DFT results

According to r²SCAN, W18Si36H (Pmm2) (no spin) has a density of 9.86 g/cm³, a cohesive energy of 5.98 eV/atom and a states at Fermi level of 0.069 per eV per atom. According to r²SCAN, Hg3 Ni1 (Cmmm) has a density of 12.90 g/cm³, a cohesive energy of 1.40 eV/atom and a states at Fermi level of 0.485 per eV per atom. At the r²SCAN level, Ti3CuC2 MAX phase shows a density of 5.32 g/cm³, an energy above competing phases of 94 meV/atom, a cohesive energy of 6.19 eV/atom and a states at Fermi level of 0.60 per eV per atom. According to r²SCAN, Bi1 Hf17 O48 Sn6 (P2) has a density of 8.89 g/cm³, an energy above competing phases of 43 meV/atom and a cohesive energy of 6.86 eV/atom. At the r²SCAN level, Al3 La3 Ni2 Pt1 (P-62m) shows a density of 7.24 g/cm³, a cohesive energy of 4.86 eV/atom and a states at Fermi level of 0.665 per eV per atom. According to r²SCAN, Cu21 S40 Se4 W11 (P1) has a density of 4.77 g/cm³, an energy above competing phases of 27 meV/atom and a cohesive energy of 4.44 eV/atom. At the r²SCAN level, Mg1 N1 Y3 (Pm-3m) shows a density of 4.36 g/cm³, an energy above competing phases of 2 meV/atom, a cohesive energy of 4.60 eV/atom and a states at Fermi level of 0.78 per eV per atom. According to r2SCAN+rVV10, MgGaS2Cl (P-3m1) (no spin) has a density of 3.05 g/cm³ and a cohesive energy of 3.88 eV/atom. In experiments on CoO (Fm-3m), the cohesive energy is 911.8 kJ/mol (298 K). In experiments on CoO (halite, Fm-3m), the density is 6.45 g/cm³ (calculated from molar volume). At the r²SCAN level, wurtzite CoO shows a density of 5.40 g/cm³ and a cohesive energy of 4.89 eV/atom. In experiments on F2 Ge1 (P212121), the density is 3.64 g/cm³ (orthorhombic, 298 K). According to r2SCAN+D4, F2 Ge1 (P212121) has a density of 3.92 g/cm³. At the r²SCAN level, Cs3 O16 Ti8 (C2/m) shows a density of 4.37 g/cm³, an energy above competing phases of 0 meV/atom, a cohesive energy of 6.24 eV/atom and a states at Fermi level of 0.30 per eV per atom. At the r²SCAN level, As1 P2 (Cmc21) shows a density of 3.04 g/cm³ and a cohesive energy of 3.18 eV/atom. According to r²SCAN, Br2 Ca1 O2 Pb2 (C2/m) has a density of 6.17 g/cm³, an energy above competing phases of -15 meV/atom and a cohesive energy of 4.09 eV/atom. According to r2SCAN+U, Fe1 O3 Sb1 (R-3) has a density of 4.69 g/cm³ and an energy above competing phases of 31 meV/atom. According to r²SCAN, LuY2PtC (C2/m) has a density of 8.79 g/cm³, a cohesive energy of 5.94 eV/atom and a states at Fermi level of 0.515 per eV per atom. At the r2SCAN+rVV10 level, Ho3Er2Se6 (C2/m) shows a density of 8.05 g/cm³, an energy above competing phases of 0 meV/atom and a states at Fermi level of 0.35 per eV per atom. According to r2SCAN+rVV10, Hg1 O1 S1 (P21) has a density of 7.23 g/cm³ and a cohesive energy of 2.92 eV/atom. At the HSE06 level, Cu11 Ge4 Ni1 (P21/m) shows a density of 8.65 g/cm³ and an energy above competing phases of 18 meV/atom. As measured, C1 Si1 (2H wurtzite, P63mc) has a density of 3.2 g/cm³ (single crystal, X-ray density, X-ray diffraction). As measured, C1 Si1 (β, F-43m) has a cohesive energy of 300 kcal/mol. At the r²SCAN level, C1 Si1 (P-3m1) shows a density of 3.17 g/cm³ and a cohesive energy of 6.34 eV/atom. According to r²SCAN, Ge1 Hf1 Pd1 (F-43m) has a density of 10.46 g/cm³, an energy above competing phases of 82 meV/atom and a cohesive energy of 5.56 eV/atom. According to r²SCAN, Au1 Li59 Nb12 O60 (P2/m) has a density of 3.45 g/cm³, an energy above competing phases of 26 meV/atom and a cohesive energy of 5.01 eV/atom. At the r2SCAN+rVV10 level, As1 B4 P3 (I-42m) shows a density of 3.62 g/cm³, an energy above competing phases of 9 meV/atom and a cohesive energy of 5.26 eV/atom. At the r2SCAN+rVV10 level, Ba5 La3 Sb6 (P1) shows a density of 5.83 g/cm³, an energy above competing phases of 23 meV/atom, a cohesive energy of 4.26 eV/atom and a states at Fermi level of 0.54 per eV per atom. At the r2SCAN+rVV10 level, Cl5 Cu2 Li2 Na1 Si4 Sr8 (P2/m) shows a density of 3.40 g/cm³, an energy above competing phases of 13 meV/atom and a cohesive energy of 3.72 eV/atom.